## ZnSc2GeS6 (space group P21/c)
r²SCAN results
net magnetic moment: 0.00 μB per atom

## GeTa4S8 (space group P63/mmc)
r2SCAN+rVV10 results
formation energy: -1.12 eV per atom

## InLa$_{4}$RbTe$_{4}$ (space group P2/m), (10$\bar{3}$) surface plane
PBEsol results
surface energy: 0.50 J/m²

## Ir$_{7}$CuLa$_{16}$O$_{48}$ (space group P$\bar{1}$)
r2SCANh results
remark: the magnetic order is undecided
largest atomic moment: 1.16 μB
magnetisation: 0.07 T
lead of parallel spins over the best other order: -6 meV per magnetic atom

## InLi$_{6}$N$_{3}$ (space group Cc)
r²SCAN results
formation energy: -0.43 eV per atom

## Os$_{2}$Te$_{3}$Se (space group P2$_{1}$)
HSE06 results
computed band gap: 0.50 eV

## IrCu$_{2}$O$_{5}$ (space group C2/c), (10$\bar{1}$) surface plane
r²SCAN results
surface energy: 0.86 J/m²

## BiAcO$_{2}$Te (space group I4mm)
HSE06 results
computed least direct gap: 1.60 eV

## Ti$_{2}$SiC MAX phase, (10$\bar{1}$0) surface plane
r²SCAN results
surface energy: 1.93 J/m²

## CoTa$_{3}$Ge$_{2}$C (space group Fd$\bar{3}$m)
r²SCAN results
energy above competing phases: 84 meV/atom
states at Fermi level: 0.46 per eV per atom

## AlLiSi$_{2}$N$_{4}$ (space group Pbca), C incorporated on the N sublattice
r2SCAN, against HSE06's band edges results
dopant acceptor level above the valence-band top: 0.94 eV
defect's deepest level, from the nearer band edge: 0.94 eV

## Zn$_{7}$CdP$_{16}$ (space group Pc)
r2SCAN+rVV10 results
net magnetic moment: 0.00 μB per atom

## Nb4Fe5Ni2Si (space group C2/m), (001) surface
r²SCAN results
work function: 4.14 eV

## ScIn3O6 (space group Ia-3), (111) surface
r²SCAN results
ionization potential: 6.35 eV

## KMgP (space group P4/nmm)
HSE06 with spin-orbit coupling results
computed band gap: 2.48 eV

## In$_{2}$Pt$_{3}$ (space group Pnma)
r²SCAN results
bulk modulus: 159 GPa